DFT results

With DFT (PBEsol), we obtain for triclinic Fr₂AgAu₅S₄ (P-1) a conduction-band effective mass of 0.33 m_0.